Computed values

Li2Si2O5·10H2O (space group Cc) / r²SCAN+rVV10 / bulk modulus 23 GPa